reaction Rh(acac)(cod)* + O* → Rh(CH3C(O)CHC(CH2)O)(cod)* + OH* on Rh(111) precovered with 7.6 O per nm², 1.57 nm² cell, acac: acetylacetonate, cod: 1,5-cyclooctadiene / optB88-vdW//rev-vdW-DF2 (remark: the same calculation in rev-vdW-DF2 missed its lab check on clean surfaces' barriers; the layer rearranges into a higher form than its reference, and a lower one may exist; the layer has a lower arrangement that the search missed; the search may have missed a lower arrangement of the layer) / activation energy relative to the separately adsorbed reactants: 1.42 eV
amorphous SiO2 of low density, reaction Si-O + H2 → Si-H + H-O of one molecule with one Si-O bond, at one 1.62 Å bond picked for a low transition state, with the attacked Si bonded to 4 O, and the leaving O to 2 Si at an angle of 129° to the bond / r2SCAN on r2SCAN+rVV10 geometries (remark: not checked against measurements; the glass is a bond-switching model) / ΔE(free molecule + empty glass → pre-reaction complex): -0.03 eV
Pt(111) surface with a 1/4 ML (2×2) oxygen overlayer in fcc hollow sites, adsorbed product of the step Pt(MeCp)Me3 → C9H15Pt* + H* (Pt(MeCp)Me3 dissociates at a C-H bond of the ring's methyl), θ = 0.94 nm⁻² / r2SCAN on r2SCAN+rVV10 geometries (remark: the program warned about the relaxation's electronic state; the product may have lower forms) / work function after adsorption: 4.33 eV
Mo(110)-(2×1)-O with O in threefold hollows at half-monolayer coverage, band of the scissor of NH2 bonded to two Mo (one mode per cell) at the reacting site after the step NH3 → NH2* + H* (NH3 dissociates at a bond to H), slab model with a cell area of 1.1 nm² / r2SCAN+rVV10 (remark: such values missed their lab check in r2SCAN+rVV10; the product may have lower forms) / ω_harm: 1551 1/cm / harmonic wavenumber with deuterium substituted for hydrogen: 1139 1/cm
AsGa, pair made of gallium on the arsenic site and carbon at the arsenic position, ground-state structure at each charge state q / HSE06 (remark: the spin is unsure) / min eig(Pij), elastic dipole tensor, q = -1, EF − E_VBM = 0 (positive for expansion): -14.2 eV / middle principal elastic dipole moment at charge -1, Fermi level at VBM (sign convention: positive expands the crystal): -7.3 eV / largest principal elastic dipole component, q = -1, Fermi level referenced to and set at the VBM (positive sign for lattice dilation): -4.1 eV
baddeleyite (O2Zr), pair made of a vacant oxygen site and chlorine at the oxygen position, charge +1, on the O site with 3 Zr at 2.05 to 2.16 Å, atom: O with 4 Zr at 2.06 to 2.31 Å, 4.4 Å from the defect / r²SCAN / ground-state Bader charge of O: -1.34 e / Bader charge difference Δq of O (defective minus pristine crystal): 0.02 e
hexagonal La2O3 (No. 164), pair made of a vacant oxygen site and hafnium at the lanthanum position, charge 0, spin 1/2, on the O site with 4 La at a mean 2.39 Å, about Cs symmetry, nucleus: La with 7 O at 2.36 to 2.70 Å, 3.76 Å from the atom with the most spin / HSE06 (remark: hardly checked against measurements for such a metal; this charge is never the stable one; the orbital term is left out, and may be large; the isotropic part lacks core polarization) / smallest-magnitude principal value of the ¹³⁹La hyperfine tensor: 11.9 MHz / middle eigenvalue of the ¹³⁹La hyperfine interaction tensor (ordered by absolute value): 12.6 MHz / principal ¹³⁹La hyperfine coupling of largest magnitude: 17.8 MHz
perovskite BaZrO3 with 1 Sc for Zr and 1 interstitial H in 8 formula units, lowest arrangement found, stress-free, space group Pm / DD-PBE0 on r2SCAN+rVV10 geometries (remark: not checked against measurements) / theoretical electronic band gap: 5.02 eV
GaN, pair made of a vacant gallium site and magnesium at the gallium position, spin-polarized, total moment 0 μB at charge state 0 and 1 μB at charge state -1, not the lowest-energy structure but a metastable one at charge state -1 / DD-r2SCAN (remark: a lower electronic state was found; such values missed their lab check) / photoluminescence linewidth at 0 K for recombination of a valence-band hole with the defect in charge state -1: 0.49 eV
amorphous ternary oxide containing indium and zinc in a mole ratio of 2 to 1, Zn atom (bonded to 4 O at 1.94 to 2.01 Å), quenched sample no. 6, free of defects / LAK on r2SCAN geometries (remark: such values missed their lab check; a learned potential made the glass) / ⁶⁷Zn quadrupole coupling constant (C_Q): -8.5 MHz
Ta (No. 229), Li_i migration / r²SCAN (remark: not checked against measurements) / solution energy at the highest saddle point, relative to bulk Li: 3.98 eV
NZr (No. 225), interstitial sulfur atom, kick-out configuration with S on the N site, in equilibrium with 1 bar H2S and 1 bar H2, provided no compound precipitates / RPBE on rescaled r2SCAN geometries (remark: not checked against measurements; the lowest interstitial has a host atom off its site, which may take a high barrier to reach; in the undisturbed crystal it would dissolve less, bind to vacancies much more strongly and perhaps move faster; the small cell strains the interstitial, raising its energy) / log10 of the equilibrium concentration of dissolved S in atoms per host atom at 100 °C: -74.6 / log10 of the equilibrium concentration of dissolved S in atoms per host atom at 400 °C: -42.2 / log10 of the equilibrium concentration of dissolved S in atoms per host atom at 800 °C: -27.0